compound & case & functional & remark & energy of the transition state relative to the gas-phase reactant [eV] & energy of the transition state less that on the clean surface, both relative to the gas [eV] \\
\hline
loss of one O atom from adsorbed MoO2Cl2 to the Mo(110) surface, leaving MoOCl2* and O*, at an oxygen precoverage of 6.2 atoms per nm² & slab cell with a surface area of 1.12 nm² & r2SCAN+rVV10//rev-vdW-DF2 & the same calculation in rev-vdW-DF2 missed its lab check on clean surfaces' barriers; the layer rearranges into a higher form than its reference, and a lower one may exist & -3.72 & 1.49 \\